{"compound": "HfZrGe2O8", "space_group": "I-4", "method": "LDA", "remark": "doubtful: it includes the strain energy of another functional's geometry", "energy of formation [eV/atom]": -2.9}
{"compound": "strontianite (SrCO3)", "method": "PBE+D3", "remark": "doubtful: it includes the strain energy of another functional's geometry", "energy of formation [eV/atom]": -2.4, "experimental value": "formation enthalpy -1220.1 kJ/mol (298 K)"}
{"compound": "ordered In0.5Al0.25Ga0.25S0.5Te0.5", "space_group": "C2", "method": "PBEsol", "energy of formation [eV/atom]": -0.3}
{"compound": "ordered GeTe0.5Se0.5", "space_group": "Pmc21", "system": "two-dimensional structure, 1 layer", "method": "MACE-MPA-0 (machine-learned potential)", "remark": "doubtful: it includes the strain energy of another functional's geometry", "energy of formation [eV/atom]": -0.1}
{"compound": "ordered Al1.5Ga0.5O3", "space_group": "Cm", "method": "PBEsol", "energy of formation [eV/atom]": -2.8}
{"compound": "Mg3As2P4", "space_group": "P-43m", "method": "PBEsol", "energy of formation [eV/atom]": -0.1}
{"compound": "ordered Hf0.25Zr0.25Ti0.5O2", "space_group": "I-4", "method": "PBE", "energy of formation [eV/atom]": -3.2}
{"compound": "orthorhombic SnSe", "space_group": "Pnma", "method": "rev-vdW-DF2", "energy of formation [eV/atom]": -0.5, "experimental value": "formation enthalpy -88.7 kJ/mol, or -0.46 eV/atom (298.15 K)"}
{"compound": "AlB3N4", "system": "two-dimensional structure", "method": "rSCAN", "remark": "doubtful: it includes the strain energy of another functional's geometry", "energy of formation [eV/atom]": -1.0}
{"compound": "FeCo7", "space_group": "P-6m2", "method": "SevenNet-l3i5 (machine-learned potential)", "energy of formation [eV/atom]": 0.0}
{"compound": "SrAg2Hg", "space_group": "Cmcm", "method": "r2SCAN", "remark": "doubtful: it includes the strain energy of another functional's geometry", "energy of formation [eV/atom]": -0.3}
{"compound": "Cs2Ga2Cl3F3", "space_group": "R3m", "method": "PBE", "energy of formation [eV/atom]": -2.0}